{"formula": "Ca2Pd2Bi", "sg": "Immm", "xc": "DFT-r2SCAN", "ρ [g/cc]": 7.09, "energy relative to competing phases [meV/atom]": 48, "E_coh [eV per atom]": 3.72, "density of states at the Fermi energy [per eV per atom]": 0.37}
{"formula": "Au₄Pd₇Mg", "sg": "P1̄, #2", "xc": "DFT-PBEsol", "ρ [g/cc]": 13.95, "energy relative to competing phases [meV/atom]": 6, "density of states at the Fermi energy [per eV per atom]": 0.60}